Computed values

1. tetragonal KCu₄S₃ (space group P4/mmm), carbon substitutional on sulfur (4-fold site), substituted fraction x = 1/12: GGA-PBEsol density of states within about 0.4 eV of the Fermi level 0.438 states/eV per atom
2. PdNb2Se3S3, sheet: GGA-PBEsol density of states within about 0.4 eV of the Fermi level 0.199 states/eV per atom, energy of mixing from PdNb2S6 and PdNb2Se6 as such sheets -3.801 meV/atom
3. Ti (space group P6/mmm), Hf substituting for Ti (11-fold site), 11.1% Hf: GGA-PBE density of states within about 0.4 eV of the Fermi level 1.131 states/eV per atom
4. NbSSe, phosphorus substitutional on selenium in a sheet, doped with 25% phosphorus: r²SCAN density of states within about 0.4 eV of the Fermi level 0.635 states/eV per atom
5. monoclinic Fe₂CoNiB₂ (space group Cm): GGA-PBE density of states within about 0.4 eV of the Fermi level 0.834 states/eV per atom, spin polarisation near the Fermi level -38.60 %, largest spin moment on one atom 2.004 μB
6. monoclinic TaNb₃N₄ (space group Cm), phosphorus substitutional on nitrogen (next to 6 Nb), substituted fraction x = 1/12: r²SCAN density of states within about 0.4 eV of the Fermi level 0.129 states/eV per atom
7. monoclinic Hf₄ZrTiN₆ (space group Cm): LAK density of states within about 0.4 eV of the Fermi level 0.338 states/eV per atom
8. orthorhombic Sr₄Sn₂BiSbP₄ (space group Fmm2): r²SCAN density of states within about 0.4 eV of the Fermi level 0.265 states/eV per atom
9. Hf2ZrSe3Te3 (space group P3m1): DFT-LDA density of states within about 0.4 eV of the Fermi level 0.240 states/eV per atom
10. trigonal MoVS₄ (space group P3̄m1): r²SCAN+D3(BJ)-ATM density of states within about 0.4 eV of the Fermi level 0.146 states/eV per atom, spin polarisation near the Fermi level -33.42 %, largest spin moment on one atom 0.838 μB
11. cubic Hf₄CN₃ (space group Pm3̄m), neutral missing carbon atom, supercell size: 32 atoms: vdW-DF density of states within about 0.4 eV of the Fermi level 0.317 states/eV per atom
12. WVS2Se2 (space group P3m1), neutral Se-on-W antisite, 24-atom cell: vdW-DF-cx density of states within about 0.4 eV of the Fermi level 0.500 states/eV per atom, spin polarisation near the Fermi level -10.08 %, net spin moment of the cell 2.583 μB, largest spin moment on one atom 0.624 μB
13. Ti8C5 (space group R-3m), Sc substituting for Ti (3-fold site), 1 in 16: DFT-LDA (remark: doubtful: the average over energy may be far from the value at the Fermi level itself, and can even change the other way) density of states within about 0.4 eV of the Fermi level 0.543 states/eV per atom
14. TiNbMo2 (space group C2/m): r²SCAN density of states within about 0.4 eV of the Fermi level 0.993 states/eV per atom
15. rhombohedral CuCrSe₂ (space group R3m), cobalt substitutional on copper, doped with 14.3% cobalt: r²SCAN density of states within about 0.4 eV of the Fermi level 0.195 states/eV per atom, spin polarisation near the Fermi level 48.58 %, net spin moment of the cell 23.08 μB, largest spin moment on one atom 3.214 μB
16. rhombohedral Hf₈C₅ (space group R3̄m), zirconium substitutional on hafnium (3-fold site), doped with 12.5% zirconium: DFT-LDA density of states within about 0.4 eV of the Fermi level 0.427 states/eV per atom
17. tetragonal FeNi₆In (space group P4/mmm), cobalt substitutional on nickel (next to 4 In and 8 Ni), doped with 16.7% cobalt: GGA-PBEsol density of states within about 0.4 eV of the Fermi level 0.983 states/eV per atom, spin polarisation near the Fermi level -48.03 %, net spin moment of the cell 6.263 μB, largest spin moment on one atom 2.763 μB
18. orthorhombic LaC₂ (space group Fmmm): r²SCAN+SOC density of states within about 0.4 eV of the Fermi level 0.332 states/eV per atom
19. monoclinic CoPt₂NiSi₄ (space group Pm), ε_biaxial = +0.5%, strain plane (001) in the ordered-cell basis: GGA-PBE density of states within about 0.4 eV of the Fermi level 0.275 states/eV per atom
20. monoclinic PtPd₃Ge₂Si₂ (space group Pm), tin substitutional on germanium (site 1 of 2), doped with 12.5% tin: r²SCAN density of states within about 0.4 eV of the Fermi level 0.265 states/eV per atom
21. hexagonal Ti₂PBr (space group P6̄m2), ε_biaxial = +2%, strain plane (0001) in the ordered-cell basis: GGA-PBE density of states within about 0.4 eV of the Fermi level 0.903 states/eV per atom
22. fully lithiated graphite (LiC₆), neutral missing carbon atom, -3% biaxial strain in the (0001) plane, 42-atom supercell: PW91 density of states within about 0.4 eV of the Fermi level 0.147 states/eV per atom
23. Ga3P2Sb (space group P3m1), neutral Sb-on-P antisite (site 2 of 2), 24-atom cell: PBE+D3 density of states within about 0.4 eV of the Fermi level 0.049 states/eV per atom
24. rhombohedral IrCo₂Ni₂Al₅ (space group R3m), tin substitutional on aluminum (next to 4 Co and 4 Ni), doped with 5% tin: GGA-PBE density of states within about 0.4 eV of the Fermi level 0.547 states/eV per atom, spin polarisation near the Fermi level -9.67 %, net spin moment of the cell 3.198 μB, largest spin moment on one atom 0.482 μB